Within r²SCAN+rVV10, RaLaTi2O6 (110) (space group Pm-3m) is found to have a surface energy of 1.65 J/m2.
Within r2SCAN meta-GGA, CaAl4 (103) (space group I4/mmm) is found to have a surface energy of 0.82 J/m2.
Pt5Ga3 (130) (space group Cmmm) was studied in r2SCAN meta-GGA, where its surface energy equals 1.34 J/m2.
Ra2Ga2Se5 (100) (space group Pbca) was studied in r²SCAN+rVV10, where its surface energy equals 0.45 J/m2.
Within r2SCAN meta-GGA, Ba5NiPd3Zn (010) (space group Cmc21) (no spin) is found to have a surface energy of 0.25 J/m2.
Within r²SCAN+rVV10, Ba2InSb2F (012) (space group P212121) is found to have a surface energy of 0.62 J/m2.
Cs2La2Te3 (0001) (space group R-3m) was studied in r²SCAN+rVV10, where its surface energy equals 0.15 J/m2.
MnGa2 (1-11) (space group P-1) was studied in r2SCAN meta-GGA, where its surface energy equals 0.82 J/m2.
PdSe2 (100) (space group Pa-3) was studied in r2SCAN meta-GGA, where its surface energy equals 0.26 J/m2.
The (01-13) surface of Cu2S3 (space group P3m1) was studied in r2SCAN meta-GGA, where its surface energy equals 0.36 J/m2.
CdAl2GeAs4 (211) (space group P-42m) was studied in r2SCAN meta-GGA, where its surface energy equals 0.74 J/m2.
The (110) surface of Mg6Zn5Ga2Sb2O18F2 (space group I-4) was studied in r2SCAN meta-GGA, where its surface energy equals 1.53 J/m2.
The (211) surface of Na3SeF (space group Pm-3m) was studied in r2SCAN meta-GGA, where its surface energy equals 0.56 J/m2.
CsRbPdGe2 (102) (space group Pmma) was studied in r²SCAN+rVV10, where its surface energy equals 0.36 J/m2.
Lu6Sc5AlO18 (001) (space group Cm) was studied in r2SCAN meta-GGA, where its surface energy equals 1.36 J/m2.
Within r²SCAN+rVV10, HgAlSiAs3 (001) (space group C222) (remark: may be polar) is found to have a surface energy of 1.00 J/m2.
Within r2SCAN meta-GGA, AgZn2GaO4 (101) (space group I-42m) is found to have a surface energy of 0.91 J/m2.
Within r2SCAN meta-GGA, Be2GeSiBN5 (112) (space group C2) (remark: may be polar) is found to have a surface energy of 2.52 J/m2.
Ti2CuAuSi2 (010) (space group Pmc21) was studied in r2SCAN meta-GGA, where its surface energy equals 1.85 J/m2.
Within r2SCAN meta-GGA, scheelite SrWO4 (101) (space group I41/a) is found to have a surface energy of 0.66 J/m2.
Sb(N3)3 (10-17) (space group R-3) was studied in r²SCAN+rVV10, where its surface energy equals 0.17 J/m2.
Within r2SCAN meta-GGA, the (001) surface of InGaN2 (space group P-4m2) is found to have a surface energy of 2.94 J/m2.
Within r2SCAN meta-GGA, Li2BiNbO6 (10-11) (space group R3) (remark: perhaps lowered by a distortion) is found to have a surface energy of 0.98 J/m2.
CuPd(HCO3)(NO3)3 (111) (space group P21) was studied in r²SCAN+U+rVV10 (remark: perhaps lowered by a distortion), where its surface energy equals 0.30 J/m2.